{"formula": "ScTiGe", "sg": "No. 139", "xc": "r2SCAN meta-GGA", "heat of formation [eV/atom]": -0.78}
{"formula": "NaCo2InSe4", "sg": "No. 164", "xc": "r2SCAN+rVV10", "heat of formation [eV/atom]": -0.61}
{"formula": "Cs2LiRhCl6", "sg": "No. 225", "xc": "r2SCAN+rVV10", "heat of formation [eV/atom]": -1.77}
{"formula": "Na3YCu2Se4", "sg": "No. 11", "xc": "HSE06 hybrid DFT", "heat of formation [eV/atom]": -1.20}